{"compound": "orthorhombic Rh5Pb3 intermetallic", "space_group": "#55", "system": "(041) facet", "method": "r²SCAN", "remark": "on (041), next to Rh", "r2SCAN H2O(g) dissociative chemisorption barrier [eV]": 0.26, "dissociation barrier of adsorbed H2O (r2SCAN) [eV]": 0.79, "energy of the H2O dissociation transition state with the r2SCAN functional [eV]": 0.259, "r²SCAN co-adsorption energy of adjacent H2O fragments [eV]": -0.23}
{"compound": "hexagonal Tc3Ni intermetallic", "space_group": "#194", "system": "(0001) facet", "method": "r²SCAN", "remark": "on (0001), next to Tc", "r2SCAN H2O(g) dissociative chemisorption barrier [eV]": 0.18, "dissociation barrier of adsorbed H2O (r2SCAN) [eV]": 0.66, "energy of the H2O dissociation transition state with the r2SCAN functional [eV]": 0.18}
{"compound": "tetragonal Ir2VSn intermetallic", "space_group": "#139", "system": "(112) facet", "method": "r²SCAN", "remark": "on (112), with the saddle 0.17 eV below the gas", "r2SCAN H2O(g) dissociative chemisorption barrier [eV]": 0.00}
{"compound": "Nb6RuPd", "space_group": "Pm-3", "system": "(100) surface", "method": "r²SCAN", "remark": "on the Nb2Pd side of (100), with the saddle 0.68 eV below the gas", "r2SCAN H2O(g) dissociative chemisorption barrier [eV]": 0.00}
{"compound": "orthorhombic praseodymium palladium germanide Pr3Pd4Ge4(121)", "space_group": "#71", "method": "r²SCAN", "remark": "on (121), with the saddle 0.30 eV below the gas", "r2SCAN H2O(g) dissociative chemisorption barrier [eV]": 0.00}
{"compound": "cubic Li3Pb intermetallic", "space_group": "#225", "system": "(111) facet", "method": "r²SCAN", "remark": "on (111), with the saddle 0.42 eV below the gas", "r2SCAN H2O(g) dissociative chemisorption barrier [eV]": 0.00}
{"compound": "cubic ordered Ta0.75Nb0.25(110)", "space_group": "#225", "method": "r²SCAN", "remark": "on (110), with the saddle 0.55 eV below the gas", "r2SCAN H2O(g) dissociative chemisorption barrier [eV]": 0.00}
{"compound": "Hf5Ge2Si2", "space_group": "Cmce", "system": "(100) surface", "method": "r²SCAN", "remark": "on (100), with the saddle 0.79 eV below the gas", "r2SCAN H2O(g) dissociative chemisorption barrier [eV]": 0.00}